Computed values

Q: What does r2SCAN+D3(BJ) give for C4H5BrClN3 (P-1) (remark: doubtful)?
A: The electron band mass is 3.90 m_0.

Q: What does HSE06 give for K3TeO3F3 (R3) (+3% biaxial strain in the (0001) plane)?
A: The electron band mass is 0.68 m_0.

Q: What does TASK give for Zn3Mg2S4Te (R3m)?
A: The electron band mass is 0.27 m_0.

Task: estimate the r2SCAN+D3(BJ)-ATM result for C6H12N2O8 (P-1) (remark: doubtful).
Answer: electron band mass 5.91 m_0

Task: estimate the HSE06 result for B8 magnesium telluride ((0001)-plane biaxial strain: +3%).
Answer: electron band mass 0.27 m_0

Q: What does BEEF-vdW give for RhSeBr (P3m1) (remark: doubtful)?
A: The electron band mass is 1.26 m_0.

Task: estimate the r2SCAN+D3(BJ) result for C3H3IN2O3 (P21/m) (remark: doubtful).
Answer: electron band mass 6.82 m_0

Q: What does HSE06 give for GaLiGeO4 (I-4)?
A: The electron band mass is 0.42 m_0.

Task: estimate the GGA-PBEsol result for bismuth orthoniobate (Cmc21) (uniaxial [100] strain of -2%) (remark: doubtful).
Answer: electron band mass 0.78 m_0

Q: What does r²SCAN give for silver zinc fluoride (Ag3Zn2F7) (I4/mmm) (at 16 gigapascals)?
A: The electron band mass is 0.43 m_0.

Q: What does GGA-PBEsol give for GeSi5 (C222) (+1.5% biaxial strain in the (001) plane) (remark: doubtful: the gap is so narrow that the bands may be inverted)?
A: The electron band mass is 0.26 m_0.

Task: estimate the WC result for SnHg2SiP4 (I-4).
Answer: electron band mass 0.04 m_0

Task: estimate the rVV10 result for C4H8N10O8 (P-1) ((001)-plane biaxial strain: +3%) (remark: doubtful).
Answer: electron band mass 5.61 m_0

Q: What does BEEF-vdW give for PbGeSi4N8 (I-4)?
A: The electron band mass is 0.39 m_0.

Task: estimate the rVV10 result for C11H8BrN3O (P-1) (at 1 GPa) (remark: doubtful).
Answer: electron band mass 2.70 m_0

Q: What does TASK give for Cs2SH2Br4 (I4/mmm)?
A: The electron band mass is 1.03 m_0.

Task: estimate the HSE06 result for Cs4Ag2AsBi (Amm2).
Answer: electron band mass 0.23 m_0

Task: estimate the r2SCAN+D4 result for ordered GaTe0.25Se0.75 (P63mc).
Answer: electron band mass 0.12 m_0

Q: What does LAK give for Ga6AlInAs7Sb (Cm) (-1.5% uniaxial strain along [001])?
A: The electron band mass is 0.09 m_0.

Q: What does GGA-PBEsol give for PbAgLiK2O4 (Cm) (at the lattice parameters of K2NaLiPbO4) (remark: doubtful: the gap is so narrow that the bands may be inverted)?
A: The electron band mass is 0.35 m_0.

Task: estimate the r²SCAN result for M-type lutetium orthotantalate ((001)-plane biaxial strain: -0.5%) (remark: doubtful).
Answer: electron band mass 1.62 m_0

Q: What does r²SCAN give for gallium indium nitride (Ga5InN6) (P2/m)?
A: The electron band mass is 0.22 m_0.

Task: estimate the LDA result for Li3AsS3Te (R3m).
Answer: electron band mass 0.64 m_0

Q: What does HSE06 give for rubidium niobium oxide (Rb3NbO4) (I-42m) ((100)-plane biaxial strain: +3%)?
A: The electron band mass is 0.59 m_0.